DFT results

* CdAl2SiP4 [Pmn2_1, orthorhombic]: r2SCAN+rVV10 density 3.19 g/cm³, energy above the convex hull of competing phases 4 meV atom⁻¹, cohesion energy 3.99 eV per atom
* lithium magnesium nitride (LiMgN) [F-43m, cubic], (110) surface: r2SCAN (remark: on (110), next to Li) r²SCAN barrier height E_b for dissociative chemisorption of gaseous H2 0.06 eV, r²SCAN barrier height ΔE‡ for dissociating adsorbed H2 0.15 eV, E_TS(H2 dissociation, r²SCAN) 0.06 eV